Calculated properties

OH-terminated amorphous SiO2 (4.1 OH nm⁻²), reaction [C2F3O2]* + Ru(tmm)(CO)3 → [C2F3O2]Ru(tmm)(CO)2* + CO (Ru(tmm)(CO)3 = tricarbonyl(trimethylenemethane)ruthenium) at a full inhibitor layer of CF3COOH (bound by CF3COOH + OH* → C2O2F3* + H2O; 3.4 per nm²), 1.45 nm² periodic slab, gas held at 10 Pa
functional: transition-state theory on optB88-vdW//r²SCAN+rVV10
remark: not checked against measurements; one patch of a glass that a learned potential made; the slab has a lower form; with estimated vibrations
Arrhenius activation energy for desorption of the gaseous product at 250 °C: 0.44 eV
log10 k in s⁻¹ for the product desorption step at 250 °C: 10.9

amorphous HfO2 with 6.7 OH per nm², reaction O-H* + Hf(NEtMe)4 → O-Hf(NEtMe)3* + HNEtMe (Hf(NEtMe)4 = tetrakis(ethylmethylamido)hafnium) at a full inhibitor layer of bis(dimethylamino)dimethylsilane (bound by SiMe2(NMe2)2 + H* → SiC4H12N* + C2H7N; 1.7 per nm²), 1.19 nm² cell, gas at 10 Pa
functional: transition-state theory on optB88-vdW//r²SCAN+rVV10
remark: not checked against measurements; a surface atom is drawn up, over an unknown barrier; one patch of a glass that a learned potential made; with estimated vibrations
Arrhenius activation energy for desorption of the gaseous product at 250 °C: 0.42 eV
log10 k in s⁻¹ for the product desorption step at 250 °C: 10.8

a-Si3N4 with an areal density of 4.3 per nm² for NH2 and 4.3 per nm² for NH, reaction N-H* + SnCl4 → N-SnCl3* + HCl, 1.16 nm² periodic slab, gas held at 10 Pa
functional: transition-state theory on optB88-vdW//r²SCAN+rVV10
remark: not checked against measurements; its edge-sharing tetrahedra may be unusually reactive; one patch of a glass that a learned potential made; the slab has a lower form
Arrhenius activation energy for desorption of the gaseous product at 250 °C: 0.36 eV
log10 k in s⁻¹ for the product desorption step at 250 °C: 11.3

OH-terminated amorphous TiO2 (4.1 OH nm⁻²), reaction C2H3O2* + H2 → AcOH + H* at a full inhibitor layer of acetic acid (bound by AcOH + OH* → C2H3O2* + H2O; 4.1 per nm²), 1.46 nm² periodic slab, gas held at 10 Pa
functional: transition-state theory on r²SCAN+rVV10
remark: this method missed its lab check on layers' densities and losses; one patch of a glass that a learned potential made
Arrhenius activation energy for desorption of the gaseous product at 250 °C: 1.06 eV
log10 of the pre-exponential factor for product desorption in s⁻¹ at 250 °C: 18.2
log10 k in s⁻¹ for the product desorption step at 250 °C: 8.0

amorphous Al2O3 with 7.2 OH per nm², reaction O-H* + AlMe2(OiPr) → O-AlMe2* + iPrOH (AlMe2(OiPr) = isopropoxodimethylaluminium) at a full inhibitor layer of (dimethylamino)trimethylsilane (bound by SiMe3(NMe2) + H* → SiC3H9* + C2H7N; 2.7 per nm²), less one molecule per cell,, 1.11 nm² cell, gas at 10 Pa
functional: transition-state theory on ωB97M-V//r²SCAN+rVV10
remark: not checked against measurements; one patch of a glass that a learned potential made; the slab has a lower form; with estimated vibrations
Arrhenius activation energy for desorption of the gaseous product at 250 °C: 0.66 eV
log10 k in s⁻¹ for the product desorption step at 250 °C: 11.7
log10 of the reaction probability at 250 °C: 0.0